| Crystal | Symmetry | Case | Functional | Result |
|---|---|---|---|---|
| ordered Hf<sub>0.5</sub>Zr<sub>0.5</sub>SSe | P2/m, No. 10 | Bi incorporated on the Se sublattice (Bi<sub>Se</sub>) (next to 3 Zr), 1/8 substitution | HSE06+D3(BJ) | calculated energy gap between occupied and unoccupied states 0.000 eV |
| inverse Heusler Mn2CoGa | F-43m | - | PBEsol+DMFT | largest long-lived d-shell local moment in the paramagnetic state 2.585 μ_B; maximum instantaneous local moment of a d shell 2.983 μ_B |